{"compound": "loss of one H atom from adsorbed CH₃CH₂OH to the Mo(110) surface, leaving CH₃CHOH* and H*, at a (CH₃)₃CN precoverage of 2.9 per nm²", "system": "slab cell with a surface area of 1.75 nm²", "method": "rev-vdW-DF2", "remark": "this method missed its lab check on clean surfaces' barriers; any barrier to entering the layer is left out", "transition-state energy relative to the gas-phase reactant [eV]": 0.11}
{"compound": "reaction Ru(CH2CHCH2)2(cod)* → Ru(CH2CHCH2)(cod)* + CH2CHCH2* on Ru(0001) precovered with 7.5 O per nm²", "system": "1.59 nm² cell, cod: 1,5-cyclooctadiene", "method": "rev-vdW-DF2", "remark": "this method missed its lab check on clean surfaces' barriers; any barrier to entering the layer is left out; the saddle is mainly another motion than the bond's breaking", "transition-state energy relative to the gas-phase reactant [eV]": -0.21}